With ωB97X-D3(BJ), we obtain for the gas-phase protolysis RuCp2 + CH3C(O)OH → Ru(CH3C(O)O)Cp + CpH a d(Ru–O) of the new bond in the first product of 2.14 Å, a Ru–O Mayer bond order in the first product (new bond) of 0.80, a net atomic charge of Ru in the first product by Hirshfeld partitioning of 0.37 e, a newly formed H–C bond distance in product 2 of 1.11 Å and a Mayer bond order of the second product's new hydrogen–carbon bond of 0.92.
Calculations on the reactant complex of the gas-phase protolysis Ru(acac)2(CO)2 + HCl → Ru(acac)Cl(CO)2 + Hacac (singlet; Hacac: acetylacetone (enol), acac: acetylacetonate) with ωB97X-D3(BJ) yield a Ru-O internuclear distance for the bond broken in going from reactants to products of 2.05 Å, a ruthenium-oxygen bond order from Mayer analysis for the bond that the reaction breaks of 0.86, a H-Cl internuclear distance for the bond broken in going from reactants to products of 1.31 Å, a hydrogen-chlorine bond order from Mayer analysis for the bond that the reaction breaks of 0.91, a Ru–Cl distance (bond formed in the reaction) of 4.47 Å and a Mayer bond order of the Ru–Cl bond formed in the reaction of 0.00.
With ωB97X-D3(BJ), we obtain for the reactant complex of the gas-phase reaction Ru(acac)2(CO)2 + C6H5OH → Ru(OC6H5)(acac)(CO)2 + Hacac (singlet; second reactant: a molecular model of a phenolic hydroxyl; surface modeled: an oxidised carbon mask, or a resist; Hacac: acetylacetone (enol), acac: acetylacetonate) a Ru-O internuclear distance for the bond broken in going from reactants to products of 2.05 Å, a ruthenium-oxygen bond order from Mayer analysis for the bond that the reaction breaks of 0.85, a H-O internuclear distance for the bond broken in going from reactants to products of 0.98 Å, a hydrogen-oxygen bond order from Mayer analysis for the bond that the reaction breaks of 0.94, a Ru–O distance (bond formed in the reaction) of 4.13 Å and a Mayer bond order of the Ru–O bond formed in the reaction of 0.00.